Computed values

L10 NiPd; AM05 (remark: doubtful: it includes the strain energy of another functional's geometry); ΔE_mix vs. Fm-3m Ni and Fm-3m Pd 39.50 meV atom⁻¹